Computed values

At the optB88-vdW//rev-vdW-DF2 level, CH3N(C)CH2CH2N(CH3)CH3 on the Al/Ni-terminated (110) surface of NiAl (remark: the same calculation in rev-vdW-DF2 missed its lab check) shows a ΔEf (vs. CH4(g), NH3(g), H2(g)) of 5.67 eV.
According to RPBE//rev-vdW-DF2, cyclo[C(CH2CH3)(SiH)CHCHCHCH] adsorbate on the Ru/Si-terminated (110) facet of RuSi (CsCl type) (remark: the same calculation in rev-vdW-DF2 missed its lab check) has a ΔEf (vs. CH4(g), SiH4(g), H2(g)) of 8.07 eV.
At the rev-vdW-DF2 level, CH2CC adsorbed on N-terminated ε-TaN(10-11) (remark: this method missed its lab check) shows a reaction energy of formation from gaseous CH4 and gaseous H2 of 2.44 eV.
According to r2SCAN+rVV10//rev-vdW-DF2, Rh(cod)Cp adsorbed on Rh(111) precovered with 5.1 O per nm² (1.57 nm² cell, cod: 1,5-cyclooctadiene) (remark: the same calculation in rev-vdW-DF2 missed its lab check on clean surfaces; the slab's lower magnetic state isn't used) has a formation energy (against Rh(cod)Cp(g)) of -1.88 eV and a ΔE_ads relative to the clean surface (positive = weaker adsorption) of 0.05 eV.
At the r²SCAN level, F_O in amorphous In-Zn oxide (In:Zn = 2:1) (EF at CBM, vs. ½F2 and ½O2, original O-site coordination: 1 Zn (1.98 Å) + 3 In (2.12, 2.12, 2.59 Å)) (remark: a learned potential made the glass; not checked against measurements; one site in one model) shows a charged-state formation energy (q = +1) of -1.77 eV.
According to HISS, an O vacancy holding two H in amorphous In-Ga-Zn oxide (In:Ga:Zn = 1:3:2) (mean over sites, Fermi level at the conduction band minimum, against ½O2 and ½H2) (remark: a learned potential made the glass; not checked against measurements) has a charged-state formation energy (q = +2) of 4.42 eV and a charged-state formation energy (q = 0) of 4.30 eV.
At the RPBE//rev-vdW-DF2 level, Mo(PhEt) adsorbed on Mo(110) precovered with 8.0 O per nm² (1.12 nm² cell, PhEt: ethylbenzene) (remark: the same calculation in rev-vdW-DF2 missed its lab check on clean surfaces) shows a formation energy E_f with respect to solid molybdenum and gaseous CH4 and H2 of 9.27 eV.
According to rev-vdW-DF2, CH2CHCH on Ir(211) (remark: this method missed its lab check) has a reaction energy of formation from gaseous CH4 and gaseous H2 of 1.47 eV.
At the HSE06 level, interstitial O in amorphous InGaZnO4 of low density (4.75 g/cm³) (at a site where it rests at charge 0 as a peroxide ion, with O bonded to Ga at 1.86 Å, and O bonded to Zn at 1.97 Å, In at 2.14 Å, Fermi level at the conduction band minimum, against ½O2) (remark: a learned potential made the glass; not checked against measurements, and a related check on crystals missed; one site in one model) shows a charged-state formation energy (q = 0) of 0.89 eV and a charged-state formation energy (q = -2) of -0.97 eV.
According to r2SCAN+rVV10//rev-vdW-DF2, SiH2OC(CH3)(CHC(CH3)(O)) adsorbed on Co/Si-terminated CoSi2(110) (remark: the same calculation in rev-vdW-DF2 missed its lab check) has a formation energy referenced to gas-phase CH4, H2O, SiH4 and H2 of 2.70 eV.
According to rev-vdW-DF2, CC(O)CHC(CF2)O on Cu(111) (remark: this method missed its lab check) has a formation energy referenced to gas-phase CH4, H2O, HF and H2 of 10.57 eV.
According to r2SCAN+rVV10//rev-vdW-DF2, TiI2 on the N/Ti-terminated (100) surface of TiN (remark: the same calculation in rev-vdW-DF2 missed its lab check) has a formation energy E_f with respect to solid titanium and gaseous HI and H2 of -4.09 eV.
According to HSE06, interstitial H in amorphous In-Ga oxide (In:Ga = 1:2) (mean over 7 sites with 2 In + 1 Ga around the hydroxyl's O, Fermi level at the conduction band minimum, against ½H2) (remark: a learned potential made the glass; not checked against measurements) has a charged-state formation energy (q = +1) of -0.41 eV.
At the rev-vdW-DF2 level, CCHCH(O)CH2CC on W(110) (remark: this method missed its lab check) shows a ΔEf (vs. CH4(g), H2O(g), H2(g)) of 3.22 eV.
According to r2SCAN+rVV10//rev-vdW-DF2, CH3CH(CH3)NCHCHNC(CH3)CH3 on the Ni/Si-terminated (111) surface of NiSi (remark: the same calculation in rev-vdW-DF2 missed its lab check; the surface itself rearranges) has a ΔEf (vs. CH4(g), NH3(g), H2(g)) of 6.27 eV.
According to optB88-vdW//rev-vdW-DF2, BOC(CH3)(CHC(CH3)(O)) on the (10-11) surface of ruthenium (remark: the same calculation in rev-vdW-DF2 missed its lab check) has a formation energy referenced to gas-phase BH3, H2O, CH4 and H2 of 1.00 eV.
At the RPBE//rev-vdW-DF2 level, SiCH2CHCH2 on the silicon-terminated PtSi(011) surface, Miller index referred to axes b < a < c (remark: the same calculation in rev-vdW-DF2 missed its lab check) shows a ΔEf (vs. CH4(g), SiH4(g), H2(g)) of 2.67 eV.
According to HISS, fluorine interstitial (F_i) in amorphous In2O3 (fluoride site in the -1 state, F bound to 3 In (2.13, 2.24, 2.63 Å), EF at the CB edge, vs. ½F2) (remark: a learned potential made the glass; not checked against measurements; one site in one model) has a charged-state formation energy (q = -1) of -3.94 eV.
At the RPBE//rev-vdW-DF2 level, CHCNC adsorbed on Al/Ir-terminated IrAl(110) (remark: the same calculation in rev-vdW-DF2 missed its lab check) shows a ΔEf (vs. CH4(g), NH3(g), H2(g)) of 6.56 eV.
According to HISS, interstitial H near the interface of amorphous Al2O3 on amorphous In3GaZn2O8 (5.8 Å into the amorphous Al2O3 from interface 1, bonded to 1 O at charge +1, bonded to 2 Al at charge -1, Fermi level at the VBM of amorphous In3GaZn2O8, against H2 molecules) (remark: one site in one model; not checked against measurements) has a ΔHf (q = 0) of 2.58 eV.
At the r²SCAN level, Cl interstitial in 2:1:2 (In:Ga:Zn) amorphous In-Ga-Zn oxide (at a site where it rests at charge -1 as a chloride ion, with Cl bonded to Zn at 2.53 Å, In at 2.57 Å, Zn at 2.66 Å, Fermi level at the conduction band minimum, against ½Cl2) (remark: a learned potential made the glass; not checked against measurements; one site in one model) shows a charged-state formation energy (q = -1) of -0.48 eV.
At the HISS level, F_O in amorphous Ga-Zn oxide (Ga:Zn = 2:1) (O site originally coordinated by three Ga at 1.84, 1.86 and 1.89 Å, Fermi level at the CBM, relative to ½F2 and ½O2) (remark: a learned potential made the glass; not checked against measurements; one site in one model; includes a lasting rearrangement of the glass) shows a charged-state formation energy (q = -1) of 1.59 eV.
According to r2SCAN+rVV10//rev-vdW-DF2, Si adatom on Al/Sc-terminated Al3Sc(111) (remark: the same calculation in rev-vdW-DF2 missed its lab check) has a reaction energy of formation from gaseous SiH4 and gaseous H2 of -0.48 eV.
According to optB88-vdW//rev-vdW-DF2, Ir(cyclo[CCHCHCHCH])(CO)2 adsorbed on Si-terminated IrSi(011) (axes b < a < c) (remark: the same calculation in rev-vdW-DF2 missed its lab check) has an energy of formation from Ir(s), CH4(g), H2O(g) and H2(g) of 7.96 eV.